We ran r2SCAN on SrScPd2Al4 [Amm2, orthorhombic] and found that its strontium electric field gradient (V_zz) is 4.04 ×10²¹ V/m², its EFG asymmetry parameter η at the Sr site is 0.66, its Sr quadrupolar coupling constant C_Q (absolute value) is 29.8 MHz, its highest ν_NQR(Sr) is 4.79 MHz, its scandium electric field gradient (V_zz) is -3.64 ×10²¹ V/m² and its EFG asymmetry parameter η at the Sc site is 0.87.

When Rb4LaCe3S8 [R-3m] is calculated with r2SCAN+rVV10 shifted to the HSE06 gap, the optical absorption edge at 1 μm⁻¹ (direct transitions only) is 3.04 eV, the computed optical absorption onset relative to E_g is 0.04 eV, the optical absorption edge at 10 μm⁻¹ (direct transitions only) is 5.39 eV, the direct absorption coefficient at 589 nm is 0.00 per μm and the limiting efficiency of a 0.5-micrometre-thick solar cell based on the direct absorption spectrum is 3.5 %.